r2SCAN meta-GGA run on WPt6Cu (space group P4/mmm) finished: density of states within about 0.4 eV of the Fermi level = 0.666 states/eV per atom
r²SCAN+SOC run on ZrTi3V2Si6 (space group Pm), neutral Si-on-Ti antisite (next to 8 Si and 4 Ti), 24-atom cell, from the pure elements (remark: doubtful: it includes the strain energy of another functional's geometry) finished: formation energy = 2.03 eV
r2SCAN meta-GGA run on Ba2Pt3AuGa4 (space group P-4m2), neutral Pt vacancy (5-fold site), 30-atom cell finished: mean outward shift of the defect site's first shell of neighbours = 0.346 Å, largest shift of a host atom = 0.361 Å
TM run on NbFe8Al3 (space group P3m1) finished: density of states within about 0.4 eV of the Fermi level = 0.816 states/eV per atom, spin polarisation near the Fermi level = 1.40 %, largest spin moment on one atom = 1.956 μB
DFT-LDA run on scrutinyite-type tin dioxide, tin-site cadmium (Cd_Sn), site fraction 1/8 finished: net spin moment of the cell = 2 μB, largest spin moment on one atom = 0.227 μB
HSE06 hybrid DFT run on Nb2VAu(110) surface (space group P4/mmm), thickness t = 6.8 Å (remark: doubtful: it includes the strain energy of another functional's geometry) finished: surface energy = 2.00 J/m²
HSE06 hybrid DFT run on Fe5B2Si (space group I4/mcm), silicon-site cadmium (Cd_Si), site fraction 1/4 finished: substitution energy = 3.09 eV
SCAN+rVV10 run on CsCdN3O6 (space group R3), neutral nitrogen vacancy (V_N), pure-element reservoirs, 33-atom supercell (remark: doubtful: it includes the strain energy of another functional's geometry) finished: formation energy = 1.31 eV
DFT (PBEsol) run on MgHgSe2 (space group Pna21), (100) surface, 14.8 Å film finished: surface energy = 0.30 J/m²
r2SCAN meta-GGA run on TaNb4Si3 (space group C2/c), silicon-site gallium (Ga_Si) (next to 8 Nb and 2 Si), site fraction 1/12 finished: substitution energy = 0.80 eV
DFT (PBEsol) run on Sc3IrGa3 (space group C2/m), Hg substituting for Ga (next to 1 Ga and 3 Ir), 1 in 18 (remark: doubtful: it relaxed to a cell whose proportions differ from the given one's by over 8%) finished: density of states within about 0.4 eV of the Fermi level = 0.671 states/eV per atom
HSE06 hybrid DFT run on Mo2RuAl5 (space group P4/mmm) finished: density of states within about 0.4 eV of the Fermi level = 0.471 states/eV per atom